DFT results

| formula | space group | case | theory | remark | binding energy (neutral pair from neutral constituents, positive means attraction) [eV] |
|---|---|---|---|---|---|
| monoclinic hafnium(IV) oxide | P21/c | (Ca_{Hf} + Li_{i}) complex | HSE | the host may rearrange around Ca_Hf(0) | 4.40 |